Simulation summary

[r2SCAN+rVV10] BaAl4Se7 (Pmn21): hole mass along the b-axis = 1.0 m0, hole effective mass along [001] = 1.4 m0, effective hole mass parallel to a = 9.3 m0
[r2SCAN+rVV10] tetragonal KIn(C2O4)2·4H2O (I4_1/a, tetragonal): hole effective mass in the ab plane = 5.8 m0, hole effective mass along [001] = 28 m0